Crystal  Space group  Case  Functional  Remark  Result
TiSn4S10  No. 164  Al at the Sn position (site 2 of 2), 1 out of 16  rVV10  -  M_tot per cell 0.997 μ_B; maximum site-projected spin moment 0.077 μ_B
LiBiSe  P21/m  -  DFT (r2SCAN)  -  length of lattice vector a 4.719 Å; b 4.592 Å; cell length c 7.595 Å; calculated density 5.950 g/cm^3; average nearest-neighbor distance ⟨dNN⟩ 2.612 Å; average distance from Se to its 5 nearest neighbors 2.611 Å
D019 Ti3Sn(10-10)  -  10.1 Å thick film  hybrid DFT (HSE06)  -  DOS within ~0.2 eV of EF 0.948 states/eV per atom
Cs2PtHgBr6(100)  No. 139  7.8 Å thick film  HSE12  -  CBM depth below vacuum 3.66 eV
Lu2ScAlO6  No. 146  neutral missing Lu atom (site 1 of 2), 40-atom supercell, referenced to the pure elements  DFT-PBEsol  -  formation enthalpy 13.30 eV
Ca3Pd2  No. 127  neutral interstitial N atom, 30-atom supercell, Pd-rich conditions  hybrid DFT (HSE06)  doubtful: it includes the strain energy of another functional's geometry  formation enthalpy -1.18 eV
CaIrGa4  Pmma  Hg substituting for Ga (next to 2 Ca, 8 Ga and 2 Ir), 1 in 16  DFT-PBEsol  -  substitutional energy 0.45 eV
Hf6PtSn  No. 200  neutral missing Pt atom, 32-atom supercell, referenced to the pure elements  MACE-MPA-0 (machine-learned potential)  -  formation enthalpy 4.75 eV